Simulation summary

InSe2 (P-3m1); PBEsol; volume per atom: 23.3 Å3/atom
Mn2Cu3Ge (P63/mmc); WC (remark: not the ground state); volume per atom: 12.9 Å3/atom
InGaSe3 (R3m); rev-vdW-DF2; volume per atom: 23.5 Å3/atom
KPH (P1); PBEsol (remark: doubtful: two programs disagree under PBEsol); volume per atom: 23.9 Å3/atom
IrB (iridium monoboride) (Cmcm), biaxial ε_∥ = +1.5%, (010) plane; MACE-MPA-0 (machine-learned potential); volume per atom: 11.4 Å3/atom
CaPb2S3 (I4/mmm); MS2; volume per atom: 25.1 Å3/atom
LiScTiCoCu2Al3 (Pm); PET-OMat-S (machine-learned potential); volume per atom: 14.8 Å3/atom
C22H12O2 (P1); rVV10; volume per atom: 9.5 Å3/atom